The reaction B-N + HBr → B-Br + H-N of one molecule with one B-N bond in amorphous sp²-bonded BN (at one 1.48 Å bond picked as typical, with the attacked B bonded to 3 N, and the leaving N to 3 B at angles of 105° and 108° to the bond, in the product) was studied in r2SCAN+rVV10 (remark: the glass is a bond-switching model), where its Bader effective charge of the B being attacked equals 1.98 e, its Bader charge on the leaving N atom equals -1.95 e, its Bader charge on the Br atom of the molecule equals -0.50 e and its q_Bader(transferred H) equals 0.43 e.
Within r2SCAN+rVV10, the reaction B-C + CH3OH → B-OCH3 + H-C of one molecule with one B-C bond in amorphous Si28B24N54C8H10 cell representing SiBCN with 8 at.% H (at one 1.6 Å bond picked as typical, with the attacked B bonded to 2 N and 1 C, and the leaving C to 4 B at angles of 108°, 118° and 119° to the bond, in the product) (remark: the glass is a bond-switching model) is found to have a Bader effective charge of the B being attacked of 2.31 e, a Bader charge on the leaving C atom of -1.90 e, a Bader charge on the O atom of the molecule of -1.36 e and a q_Bader(transferred H) of -0.07 e.